Computed values

With r2SCAN, we obtain for Zr on Hf's site next to a vacancy of Hf in monoclinic HfO2 (P21/c) (in the lowest form on its migration path) (remark: a rival form or path lies close; not checked against measurements) a lowest of the three principal elastic dipole components, charge -4, Fermi level pinned to the VBM (positive = lattice dilation) of 5.9 eV, a middle of the three eigenvalues of the elastic dipole P, charge state q = -4, Fermi level pinned at the VBM, P > 0 for expansion of 9.2 eV and a largest principal value of the elastic dipole tensor in charge state -4 with the Fermi level at the VBM (positive for lattice expansion) of 23.7 eV.

With HSE06, we obtain for $\mathrm{B_{Si}}$–$\mathrm{V_{Si}}$ in diamond cubic Si (at the global minimum of its migration energy profile) (remark: a rival form or path lies close; the same calculation in r2SCAN missed its lab check) a lowest of the three principal elastic dipole components, charge -1, Fermi level pinned to the VBM (positive = lattice dilation) of -15.1 eV, a middle of the three eigenvalues of the elastic dipole P, charge state q = -1, Fermi level pinned at the VBM, P > 0 for expansion of -15.1 eV and a largest principal value of the elastic dipole tensor in charge state -1 with the Fermi level at the VBM (positive for lattice expansion) of -8.2 eV.

Calculations on $\mathrm{F_{i}}$ in cubic diamond (C) (at the global minimum of its migration energy profile) with r2SCAN (remark: depends on the cell's size; a rival form or path lies close; this method missed its lab check) yield a lowest of the three principal elastic dipole components, charge -1, Fermi level pinned to the VBM (positive = lattice dilation) of 10.0 eV, a middle of the three eigenvalues of the elastic dipole P, charge state q = -1, Fermi level pinned at the VBM, P > 0 for expansion of 27.2 eV and a largest principal value of the elastic dipole tensor in charge state -1 with the Fermi level at the VBM (positive for lattice expansion) of 74.5 eV.

With DD-r2SCAN, we obtain for $\mathrm{S_{C}}$ in 4H-SiC (P6$_3$mc) (most stable geometry for each charge state) (remark: not checked against measurements) a lowest of the three principal elastic dipole components, charge +2, Fermi level pinned to the VBM (positive = lattice dilation) of 8.1 eV, a middle of the three eigenvalues of the elastic dipole P, charge state q = +2, Fermi level pinned at the VBM, P > 0 for expansion of 17.0 eV and a largest principal value of the elastic dipole tensor in charge state +2 with the Fermi level at the VBM (positive for lattice expansion) of 17.0 eV.